DFT results

crystal	case	theory	remark	result
amorphous HfO₂ surface bearing 6.7 OH groups per nm²	ZrCl4 adsorbed on a full inhibitor layer of aniline (bound by aniline + OH* → C6H6N* + H2O; 4.2 per nm²), less one molecule per cell,, 1.19 nm² cell, gas at 10 Pa	transition-state theory on optB88-vdW//r2SCAN+rVV10	not checked against measurements; one patch of a glass that a learned potential made; with estimated vibrations	log10 of the equilibrium fractional coverage by the intact molecule at 250 °C, ignoring reactions 0.0
hydroxylated monoclinic ZrO₂(1̄11) with 4.5 bridging OH nm⁻²	(benzene)(1,3-cyclohexadiene)ruthenium adsorbed, 1.33 nm² cell	optB88-vdW//r2SCAN+rVV10	not checked against measurements	non-dissociative adsorption energy (negative if bound) -1.03 eV